Simulation summary

r2SCAN gives CaYPdGa (space group Amm2) a distance between the nearest palladium and gallium atoms of 2.70 Å, a distance between the nearest yttrium and gallium atoms of 3.03 Å and a distance between the nearest calcium and gallium atoms of 3.05 Å. r2SCAN predicts that PaPuP2 (space group R-3m) has a distance between the nearest protactinium and phosphorus atoms of 2.81 Å and a distance between the nearest plutonium and phosphorus atoms of 2.85 Å. r2SCAN+rVV10 gives monoclinic SrPd2Bi3 (space group C2/m, No. 12) a distance between the nearest palladium and bismuth atoms of 2.77 Å and a distance between the nearest strontium and palladium atoms of 3.20 Å. r2SCAN predicts that orthorhombic TiNbP (space group Pnma, No. 62) has a distance between the nearest niobium and phosphorus atoms of 2.49 Å and a distance between the nearest titanium and phosphorus atoms of 2.58 Å. r2SCAN+U predicts that orthorhombic RbTiF4 (space group Cmcm, No. 63) has a distance between the nearest titanium and fluorine atoms of 1.90 Å and a distance between the nearest rubidium and fluorine atoms of 2.79 Å. r2SCAN+rVV10 gives monoclinic KSrNbSe4 (space group P21/m, No. 11) a distance between the nearest niobium and selenium atoms of 2.39 Å, a distance between the nearest strontium and selenium atoms of 3.15 Å and a distance between the nearest potassium and selenium atoms of 3.31 Å. r2SCAN+U predicts that Rb2PbPuBr8 (space group P2/m) has a distance between the nearest plutonium and bromine atoms of 2.74 Å, a distance between the nearest lead and bromine atoms of 2.91 Å and a distance between the nearest rubidium and bromine atoms of 3.30 Å. r2SCAN predicts that Pd4Zn2GaGe (space group P4/mmm) has a distance between the nearest palladium and gallium atoms of 2.65 Å, a distance between the nearest palladium and germanium atoms of 2.65 Å and a distance between the nearest palladium and zinc atoms of 2.65 Å. r2SCAN+rVV10 predicts that triclinic C13H10F2N2O3 (space group P-1, No. 2) has a distance between the nearest hydrogen and nitrogen atoms of 1.01 Å, a distance between the nearest hydrogen and oxygen atoms of 1.06 Å, a distance between the nearest carbon and hydrogen atoms of 1.08 Å, a distance between the nearest carbon and oxygen atoms of 1.23 Å, a distance between the nearest carbon and nitrogen atoms of 1.33 Å and a distance between the nearest carbon and fluorine atoms of 1.35 Å. r2SCAN+rVV10 predicts that tetragonal CsRbGeI4 (space group I4mm, No. 107) has a distance between the nearest germanium and iodine atoms of 2.90 Å, a distance between the nearest rubidium and iodine atoms of 3.67 Å and a distance between the nearest cesium and iodine atoms of 3.72 Å. r2SCAN gives TiCrSi (space group P-62m) a distance between the nearest chromium and silicon atoms of 2.36 Å and a distance between the nearest titanium and silicon atoms of 2.60 Å. r2SCAN gives monoclinic Zr3Ru2Ga4 (space group C2/m, No. 12) a distance between the nearest ruthenium and gallium atoms of 2.45 Å, a distance between the nearest zirconium and ruthenium atoms of 2.79 Å and a distance between the nearest zirconium and gallium atoms of 2.85 Å.